Simulation summary

With PET-OMat-S (machine-learned potential), we obtain for the rubidium silver gold sulfide RbAg2AuS2 [C2/m] a lowest optical phonon frequency at Γ (imaginary shown as negative) of 32.30 cm^-1.
Calculations on the sodium copper antimonide Na5CuSb2 [R-3m] with r2SCAN+D3(BJ) yield a formation energy from the elements of -0.45 eV/atom.
With DFT-PBEsol, we obtain for the barium zinc silicide BaZnSi [P-6m2] an orientationally averaged ρλ figure of merit of 55.16 10⁻¹⁶ Ω m², a resistivity–mean free path product in the basal plane of 47.63 10⁻¹⁶ Ω m², a ρλ along the c-axis of 80.63 10⁻¹⁶ Ω m², a Poisson's ratio (Hill) of 0.228, a longitudinal sound speed in the polycrystalline material of 4.327 km s⁻¹ and a speed of sound (shear waves, polycrystal) of 2.569 km s⁻¹.
Calculations on the calcium iridium oxide CaIr2O6 [P-31m] with DFT (r2SCAN) yield a magnetic moment per atom of 0.44 μB per atom.